Computed values

Calculations on the etch step (*Ge)(*GeH)2Ge• + CHF3(g) → (*Ge)(*GeH)2GeF + CHF2(g) (the dangling bond taking F from CHF3) on hydrogen-terminated germanium (110) with one Ge-H bond per top-layer atom (simulation cell of 1.36 nm²) with transition-state theory on rev-vdW-DF2//r2SCAN+rVV10 (remark: r2SCAN+rVV10 missed its lab check on barriers; semilocal DFT tends to lower or remove radicals' barriers) yield a log10 of the rate of passage through the TS in s⁻¹ per free site from the gas-phase reactant at 1 Torr and 25 °C of -14.6, a log10 of the rate of passage through the TS in s⁻¹ per free site from the gas-phase reactant at 1 Torr and 250 °C of -7.0, a log10 of the rate of passage through the TS in s⁻¹ per free site from the gas-phase reactant at 1 Torr and 600 °C of -2.7, a log10 of the rate constant in s⁻¹ for reaction from the adsorbed state at 25 °C of -6.5 and a log10 of the rate constant in s⁻¹ for reaction from the adsorbed state at 250 °C of 1.9.
Calculations on the reaction O-Si(NCO)3* + H2O → O-Si(NCO)2(OH)* + HNCO (co-reactant's ligand exchange; following O-H* + Si(NCO)4 → O-Si(NCO)3* + HNCO; the grafted Si is bonded to one O of the surface) on amorphous SiO2 with 4.1 × 10¹⁴ OH groups/cm² (in-plane supercell area of 1.45 nm²) with transition-state theory on rev-vdW-DF2//r2SCAN+rVV10 (remark: r2SCAN+rVV10 missed its lab check on barriers; a higher saddle may lie on the way; one patch of a glass that a learned potential made) yield a lg(r/s⁻¹) per vacant site for reaction from the gas phase at 100 °C and 1 Torr of -1.0, a lg(r/s⁻¹) per vacant site for reaction from the gas phase at 200 °C and 1 Torr of -0.7, a lg(r/s⁻¹) per vacant site for reaction from the gas phase at 300 °C and 1 Torr of -0.5, a lg(r/s⁻¹) per vacant site for reaction from the gas phase at 400 °C and 1 Torr of -0.3, a log10 of the rate constant (s⁻¹) for reaction from the adsorbed state at 100 °C of 2.9 and a log10 of the rate constant (s⁻¹) for reaction from the adsorbed state at 200 °C of 4.5.
Calculations on the reaction N2H4(g) + H* → N2H3* + H2(g) (exchange with a surface group; the molecule's H atom bonds to the surface group's H atom, and the rest of the molecule stays on the surface) at a surface Ga atom on H-covered GaN(0001) (H on three top atoms in four, 1.05 nm² cell) with transition-state theory on HSE06-D3(BJ)//r2SCAN+rVV10 (remark: not checked against measurements) yield a log rate (base 10, s⁻¹ per free site) with the gas at 1 Torr as the initial state, at 700 °C of 3.6, a log rate (base 10, s⁻¹ per free site) with the gas at 1 Torr as the initial state, at 900 °C of 3.2, a log rate (base 10, s⁻¹ per free site) with the gas at 1 Torr as the initial state, at 1100 °C of 3.1, a log10 of the rate constant in s⁻¹ from an intermediate at 700 °C of 4.5, a log10 of the rate constant in s⁻¹ from an intermediate at 900 °C of 6.0 and a log10 of the rate constant in s⁻¹ from an intermediate at 1100 °C of 7.2.
With transition-state theory on RPBE//r2SCAN+rVV10, we obtain for the reaction (O)2AlEt* + H2O → (O)2Al(OH)* + C2H6 (co-reactant's ligand exchange; following O-H* + AlEt3 → O-AlEt2* + C2H6 and then O-H* + O-AlEt2* → (O)2AlEt* + C2H6; the grafted Al is bonded to two O and one OH of the surface) on hydroxylated α-Al2O3(0001), with 15.3 bridging OH per nm² (1.37 nm² cell) (remark: r2SCAN+rVV10 missed its lab check on barriers) a log rate (base 10, s⁻¹ per free site) with the gas at 1 Torr as the initial state, at 100 °C of -8.3, a log rate (base 10, s⁻¹ per free site) with the gas at 1 Torr as the initial state, at 200 °C of -5.9, a log rate (base 10, s⁻¹ per free site) with the gas at 1 Torr as the initial state, at 300 °C of -4.4, a log rate (base 10, s⁻¹ per free site) with the gas at 1 Torr as the initial state, at 400 °C of -3.3, a log10 of the rate constant in s⁻¹ from the adsorbed state at 100 °C of -0.6 and a log10 of the rate constant in s⁻¹ from the adsorbed state at 200 °C of 2.2.
Calculations on the ligand transfer F* + SiHCl(CH3)2 → Cl* + SiHF(CH3)2, which hands Cl to a top Si atom (originally bonded to 3 N and 1 F) on β-Si3N4(0001) slab whose surface carries 6.0 F atoms and 6.0 NH species per nm² (surface area of 1.50 nm² per cell) with transition-state theory on RPBE//r2SCAN+rVV10 (remark: r2SCAN+rVV10 missed its lab check on barriers) yield a lg(r/s⁻¹) per free surface site at 150 °C, starting from the gas at a pressure of 1 Torr of -35.7, a lg(r/s⁻¹) per free surface site at 250 °C, starting from the gas at a pressure of 1 Torr of -28.8 and a lg(r/s⁻¹) per free surface site at 350 °C, starting from the gas at a pressure of 1 Torr of -24.2.
Calculations on the reaction O-SnMe3* + H2O → O-SnMe2(OH)* + CH4 (co-reactant's ligand exchange; following O-H* + SnMe4 → O-SnMe3* + CH4; the grafted Sn is bonded to one O of the surface) on hydroxylated rutile SnO2(110) with 4.7 terminal OH and 4.7 μ-OH per nm² (A = 1.29 nm² per surface cell) with transition-state theory on HSE06-D3(BJ)//r2SCAN+rVV10 (remark: r2SCAN+rVV10 missed its lab check on barriers; other bonds change too; sensitive to the slab's thickness) yield a log rate (base 10, s⁻¹ per free site) with the gas at 1 Torr as the initial state, at 100 °C of -10.0, a log rate (base 10, s⁻¹ per free site) with the gas at 1 Torr as the initial state, at 200 °C of -7.7, a log rate (base 10, s⁻¹ per free site) with the gas at 1 Torr as the initial state, at 300 °C of -6.1, a log rate (base 10, s⁻¹ per free site) with the gas at 1 Torr as the initial state, at 400 °C of -5.0, a log10 of the rate constant in s⁻¹ from the adsorbed state at 100 °C of -7.8 and a log10 of the rate constant in s⁻¹ from the adsorbed state at 200 °C of -3.7.
With transition-state theory on rev-vdW-DF2//r2SCAN+rVV10, we obtain for the etch step (*Si)2(*SiH)Si• + HBr(g) → (*Si)2(*SiH)SiBr + H(g) (the dangling bond taking Br from HBr) on H-terminated Si(100)-(2×1) (one H per dimer atom) (simulation cell of 1.18 nm²) (remark: r2SCAN+rVV10 missed its lab check on barriers; semilocal DFT tends to lower or remove radicals' barriers) a log10 of the rate of passage through the TS in s⁻¹ per free site from the gas-phase reactant at 1 Torr and 25 °C of 1.2, a log10 of the rate of passage through the TS in s⁻¹ per free site from the gas-phase reactant at 1 Torr and 250 °C of 2.5, a log10 of the rate of passage through the TS in s⁻¹ per free site from the gas-phase reactant at 1 Torr and 600 °C of 3.3, a log10 of the rate constant in s⁻¹ for reaction from the adsorbed state at 25 °C of 4.5, a log10 of the rate constant in s⁻¹ for reaction from the adsorbed state at 250 °C of 8.5 and a log10 of the rate constant in s⁻¹ for reaction from the adsorbed state at 600 °C of 10.7.
With transition-state theory on r2SCAN+rVV10, we obtain for the reaction N2H4(g) + C2H5* → N2H3* + C2H6(g) (exchange with a surface group; the molecule's H atom bonds to the surface group's C atom, and the rest of the molecule stays on the surface) at a surface Al atom on AlN(0001) that is otherwise H-covered (H on three top atoms in four, a neighbouring Al bears H, 1.00 nm² cell) (remark: not checked against measurements; the surface rearranged as it relaxed) a lg(r/s⁻¹) per vacant site for reaction from the gas phase at 1600 °C and 1 Torr of 4.4, a log10 of the rate constant (s⁻¹) for reaction from the adsorbed state at 1100 °C of 7.5, a log10 of the rate constant (s⁻¹) for reaction from the adsorbed state at 1350 °C of 8.3 and a log10 of the rate constant (s⁻¹) for reaction from the adsorbed state at 1600 °C of 8.9.